Computed values

amorphous In-Ga-Zn oxide (In:Ga:Zn = 3:1:2), O atom (bonded to 1 In and 2 Ga; 2.30 Å from the defect) at interstitial H (charge -1; as a hydroxyl; nearest metals Zn at 2.4 Å, Zn at 2.5 Å, Ga at 2.9 Å, Ga at 3.2 Å and In at 3.3 Å) | LAK on r2SCAN geometries (remark: such values missed their lab check; a learned potential made the glass; it may ionize in a larger cell; metals trap two of the electrons, and in HSE06 such forms are almost never as stable as charge +1; includes a lasting rearrangement of the glass) | ¹⁷O C_Q: 4.15 MHz
amorphous indium gallium zinc oxide with an atomic ratio of In:Ga:Zn = 1:3:2, O atom (bonded to 1 In, 1 Ga and 2 Zn at 1.88 to 2.27 Å), undefected host, quenched structure no. 6 | HSE06 on r2SCAN geometries (remark: such values missed their lab check; a learned potential made the glass) | ¹⁷O C_Q: 3.32 MHz
low-density a-InGaZnO4 model with ρ = 4.75 g·cm⁻³, O atom (bonded to 1 In and 3 Zn; 3.51 Å from the defect) at an O vacancy holding one H (charge -1; as H on metal; the missing O was bonded to 3 In; nearest metals In at 1.7 Å, In at 1.7 Å, In at 2.2 Å, Zn at 3.1 Å and Zn at 3.3 Å) | LAK on r2SCAN geometries (remark: such values missed their lab check; a learned potential made the glass; it may ionize in a larger cell; metals trap two of the electrons, and in HSE06 such forms are almost never as stable as charge +1) | ¹⁷O C_Q: -1.71 MHz
amorphous indium gallium zinc oxide with an atomic ratio of In:Ga:Zn = 1:4:1, O atom (bonded to 2 Ga and 1 Zn at 1.81 to 2.01 Å), undefected host, quenched structure no. 3 | r²SCAN (remark: such values missed their lab check; a learned potential made the glass) | ¹⁷O C_Q: 5.10 MHz | quadrupolar asymmetry parameter ηQ: 0.73
amorphous Ga-Zn oxide (Ga:Zn = 1:1), O atom (bonded to 1 Ga and 2 Zn; 3.42 Å from the defect) at an O vacancy holding one H (charge +1; as H on metal; the missing O was bonded to 1 Ga and 3 Zn; nearest metals Ga at 1.9 Å, Zn at 2.1 Å, Zn at 2.7 Å, Ga at 2.8 Å and Zn at 3.1 Å) | r²SCAN (remark: such values missed their lab check; a learned potential made the glass) | ¹⁷O C_Q: 4.85 MHz | quadrupolar asymmetry parameter ηQ: 0.24
a-InGaO (In:Ga = 2:1), O atom (bonded to 2 In and 1 Ga; 2.65 Å from the defect) at interstitial H (charge -1; as H on metal; nearest metals In at 1.9 Å, In at 1.9 Å, Ga at 2.3 Å, In at 3.2 Å and Ga at 3.3 Å) | HSE06 on r2SCAN geometries (remark: such values missed their lab check; a learned potential made the glass; usually not the lowest form at this charge) | ¹⁷O C_Q: 4.09 MHz
amorphous indium gallium zinc oxide with an atomic ratio of In:Ga:Zn = 4:1:1, O atom (bonded to 3 In and 1 Zn; 3.38 Å from the defect) at interstitial H (charge -1; as a hydroxyl; nearest metals In at 2.6 Å, In at 2.7 Å, In at 2.7 Å, In at 2.7 Å and In at 2.7 Å) | r²SCAN (remark: such values missed their lab check; a learned potential made the glass; the structure isn't a minimum in HSE06; it may ionize in a larger cell; metals trap two of the electrons, and in HSE06 such forms are almost never as stable as charge +1) | ¹⁷O C_Q: -3.45 MHz | quadrupolar asymmetry parameter ηQ: 0.66
amorphous In-Zn oxide (In:Zn = 1:1), O atom (bonded to 3 In and 1 Zn; 3.03 Å from the defect) at an O vacancy holding one H (charge -1; as H on metal; the missing O was bonded to 1 In and 2 Zn; nearest metals Zn at 1.7 Å, In at 1.9 Å, Zn at 2.0 Å, Zn at 3.1 Å and Zn at 3.4 Å) | LAK on r2SCAN geometries (remark: such values missed their lab check; a learned potential made the glass; it may ionize in a larger cell; metals trap two of the electrons, and in HSE06 such forms are almost never as stable as charge +1) | ¹⁷O C_Q: -2.29 MHz
a-GaZnO (Ga:Zn = 5:1), O atom (bonded to 2 Ga and 1 Zn; 2.68 Å from the defect) at an O vacancy (charge +2; the missing O was bonded to 2 Ga and 2 Zn; nearest metals Ga at 2.2 Å, Ga at 2.4 Å, Zn at 2.5 Å, Zn at 2.8 Å and Ga at 3.4 Å) | r²SCAN (remark: such values missed their lab check; a learned potential made the glass) | ¹⁷O C_Q: 6.46 MHz | quadrupolar asymmetry parameter ηQ: 0.24
a-GaZnO (Ga:Zn = 2:1), O atom (bonded to 2 Ga and 1 Zn; 2.85 Å from the defect) at an O vacancy (charge 0; the missing O was bonded to 2 Ga and 1 Zn; nearest metals Ga at 1.4 Å, Ga at 1.5 Å, Zn at 2.1 Å, Zn at 3.1 Å and Ga at 3.1 Å) | LAK on r2SCAN geometries (remark: such values missed their lab check; a learned potential made the glass) | ¹⁷O C_Q: 4.83 MHz
amorphous In-Ga-Zn oxide (In:Ga:Zn = 3:2:1), O atom (bonded to 2 In and 1 Zn; 2.55 Å from the defect) at an O vacancy (charge 0; the missing O was bonded to 1 Ga and 3 Zn; nearest metals Zn at 1.6 Å, Ga at 1.7 Å, Zn at 2.3 Å, Zn at 2.5 Å and In at 3.2 Å) | HSE06 on r2SCAN geometries (remark: such values missed their lab check; a learned potential made the glass) | ¹⁷O C_Q: 5.64 MHz
amorphous indium gallium zinc oxide with an atomic ratio of In:Ga:Zn = 1:3:6, O atom (neighbours Ga at 1.78 Å (which has 4 O), Zn at 1.89 Å (4 O), Zn at 1.94 Å (4 O); H at 2.30 Å; 2.3 Å from the defect) at interstitial H (charge -1; as H on metal; nearest metals Zn at 1.6 Å, Zn at 1.8 Å, Zn at 2.6 Å, Ga at 2.9 Å and Ga at 3.4 Å) | LAK on r2SCAN geometries (remark: such values missed their lab check; a learned potential made the glass; usually not the lowest form at this charge; includes a lasting rearrangement of the glass) | ¹⁷O C_Q: 5.16 MHz | quadrupolar asymmetry parameter ηQ: 0.42
amorphous In2O3, O atom (neighbours In at 2.15 Å (which has 6 O), In at 2.16 Å (5 O), In at 2.19 Å (5 O), In at 2.33 Å (4 O); 2.47 Å from the defect) at an O vacancy holding two H (charge 0; as two H on metals; the missing O was bonded to 4 In; nearest metals In at 2.0 Å, In at 2.2 Å, In at 2.3 Å, In at 2.4 Å and In at 3.3 Å) | HSE06 on r2SCAN geometries (remark: such values missed their lab check; a learned potential made the glass) | ¹⁷O C_Q: 2.57 MHz | quadrupolar asymmetry parameter ηQ: 0.47
amorphous In-Zn oxide (In:Zn = 2:1), O atom (bonded to 4 In at 2.05 to 2.23 Å), defect-free, quenched sample 8 | r²SCAN (remark: such values missed their lab check; a learned potential made the glass; the sign means little, as η is near 1) | ¹⁷O C_Q: 1.85 MHz | quadrupolar asymmetry parameter ηQ: 0.94
a-InGaO (In:Ga = 1:5), O atom (bonded to 1 In and 2 Ga; 3.15 Å from the defect) at an O vacancy holding one H (charge +1; as H on metal; the missing O was bonded to 3 Ga; nearest metals Ga at 1.8 Å, Ga at 1.9 Å, Ga at 2.2 Å, Ga at 3.6 Å and Ga at 3.8 Å) | LAK on r2SCAN geometries (remark: such values missed their lab check; a learned potential made the glass) | ¹⁷O C_Q: 5.11 MHz
a-InGaO (In:Ga = 1:1), O atom (bonded to 1 In and 2 Ga; 3.05 Å from the defect) at interstitial H (charge -1; as a hydroxyl; nearest metals Ga at 2.6 Å, In at 2.7 Å, In at 2.9 Å, In at 2.9 Å and Ga at 2.9 Å) | r²SCAN (remark: such values missed their lab check; a learned potential made the glass; metals trap two of the electrons, and in HSE06 such forms are almost never as stable as charge +1) | ¹⁷O C_Q: 4.89 MHz | quadrupolar asymmetry parameter ηQ: 0.36
amorphous In-Ga-Zn oxide (In:Ga:Zn = 5:1:6), O atom (bonded to 3 In and 1 Zn; 3.72 Å from the defect) at an O vacancy (charge +2; the missing O was bonded to 1 In, 1 Ga and 2 Zn; nearest metals Zn at 1.9 Å, Zn at 2.2 Å, Ga at 2.4 Å, In at 2.6 Å and Zn at 3.1 Å) | HSE06 on r2SCAN geometries (remark: such values missed their lab check; a learned potential made the glass) | ¹⁷O C_Q: 2.51 MHz
a-InZnO (In:Zn = 5:1), O atom (bonded to 3 In and 1 Zn; 3.90 Å from the defect) at interstitial H (charge -1; as H on metal; nearest metals In at 1.8 Å, In at 2.3 Å, In at 2.5 Å, In at 3.1 Å and In at 3.1 Å) | HSE06 on r2SCAN geometries (remark: such values missed their lab check; a learned potential made the glass; usually not the lowest form at this charge; includes a lasting rearrangement of the glass) | ¹⁷O C_Q: 3.96 MHz
amorphous indium gallium zinc oxide with an atomic ratio of In:Ga:Zn = 10:1:1, O atom (bonded to 3 In and 1 Ga; 3.09 Å from the defect) at an O vacancy (charge 0; the missing O was bonded to 2 In and 1 Ga; nearest metals Ga at 1.5 Å, In at 1.6 Å, In at 2.3 Å, In at 3.2 Å and In at 3.5 Å) | r²SCAN (remark: such values missed their lab check; a learned potential made the glass) | ¹⁷O C_Q: -3.53 MHz | quadrupolar asymmetry parameter ηQ: 0.39
amorphous In-Ga-Zn oxide (In:Ga:Zn = 2:3:1), O atom (bonded to 2 In and 2 Zn; 2.51 Å from the defect) at an O vacancy holding one H (charge +1; as H on metal; the missing O was bonded to 2 Ga and 1 Zn; nearest metals Ga at 1.7 Å, Ga at 1.7 Å, Zn at 2.6 Å, Ga at 3.5 Å and Zn at 3.5 Å) | HSE06 on r2SCAN geometries (remark: such values missed their lab check; a learned potential made the glass; includes a lasting rearrangement of the glass) | ¹⁷O C_Q: 2.51 MHz
a-InGaO (In:Ga = 1:2), O atom (bonded to 2 In and 1 Ga; 2.83 Å from the defect) at an O vacancy (charge +2; the missing O was bonded to 3 Ga; nearest metals Ga at 1.9 Å, Ga at 2.1 Å, Ga at 2.4 Å, Ga at 3.1 Å and In at 3.3 Å) | LAK on r2SCAN geometries (remark: such values missed their lab check; a learned potential made the glass) | ¹⁷O C_Q: 5.83 MHz
amorphous indium gallium zinc oxide with an atomic ratio of In:Ga:Zn = 1:2:1, O atom (of a hydroxyl; neighbours Ga at 1.88 Å (which has 4 O), In at 2.11 Å (4 O); H at 1.005 Å; 1.0 Å from the defect) at interstitial H (charge +1; as a hydroxyl; nearest metals Ga at 2.4 Å, Ga at 2.5 Å, In at 2.6 Å, Ga at 2.7 Å and In at 3.0 Å) | LAK on r2SCAN geometries (remark: such values missed their lab check; a learned potential made the glass) | ¹⁷O C_Q: 5.16 MHz | quadrupolar asymmetry parameter ηQ: 0.65
a-GaZnO (Ga:Zn = 1:2), O atom (bonded to 4 Zn; 2.93 Å from the defect) at an O vacancy (charge +2; the missing O was bonded to 1 Ga and 3 Zn; nearest metals Zn at 2.3 Å, Zn at 2.4 Å, Zn at 2.7 Å, Ga at 3.0 Å and Ga at 3.5 Å) | HSE06 on r2SCAN geometries (remark: such values missed their lab check; a learned potential made the glass) | ¹⁷O C_Q: 1.02 MHz
amorphous In-Ga-Zn oxide (In:Ga:Zn = 1:1:4), O atom (bonded to 1 In and 3 Zn at 1.87 to 2.24 Å), defect-free, quenched sample 5 | r²SCAN (remark: such values missed their lab check; a learned potential made the glass; the sign means little, as η is near 1) | ¹⁷O C_Q: 1.97 MHz | quadrupolar asymmetry parameter ηQ: 0.96